Cl4F2Hf3N6S8W4Zr3 [#143] by r2SCAN -> V/N 18.5 Å^3/atom
MoO3 (molybdic oxide) [#197], interstitial Cu atom (Cu_i) by r2SCAN -> Δμ_tot of the cell upon incorporation of a single Cu atom 0.00 Bohr magnetons
Al16Pd7Sc6 [#225] by r2SCAN (remark: the magnetic order is undecided) -> maximum local magnetic moment 0.28 Bohr magnetons, magnetic polarization J 0.08 T, Fermi-level spin polarization magnitude 12 %, min(E_non-FM) − EFM 0.0 meV per magnetic atom
FeN2Ti [#123] by r2SCAN -> density 5.82 g/cc, energy relative to the most stable decomposition products 78 meV/atom, cohesive energy 5.71 eV per atom, DOS at the Fermi level 0.33 per eV per atom